First-principles data

Task: estimate the GFN1-xTB (tight binding) result for InB<sub>7</sub>N<sub>8</sub> in Cmm2 (at 2 GPa).
Answer: electron effective mass m* 1.17 m0

Q: What does r²SCAN give for thenardite (Na2SO4) in Fddd (+1.5% biaxial strain in the (001) plane)?
A: The electron effective mass m* is 0.53 m0.

Q: What does MS2 give for defect chalcopyrite HgGa2Se4 in I-4 (+1.5% uniaxial strain along [001], other dimensions held)?
A: The electron effective mass m* is 0.13 m0.

Task: estimate the PBE result for Ca<sub>3</sub>PH<sub>3</sub> in Pm-3m.
Answer: electron effective mass m* 0.69 m0